DFT results

DFT (PBE) gives a Cd2SSe(11-20) slab [R3m, no. 160] (4.3 Å film) an electron affinity χ of 3.89 eV.
DFT (PBE) gives the (11-20) surface of MgZn2S3 [R3m] (7.7 Å film) an electron affinity χ of 3.33 eV.
HSE06@PBE gives a monoclinic GaAlO3(100) slab [C2/m, no. 12] (11.7 Å film) an electron affinity χ of 3.18 eV.
vdW-DF2 gives a sheet of WTeS [C2/m, no. 12] (2 layers) an electron affinity χ of 4.05 eV.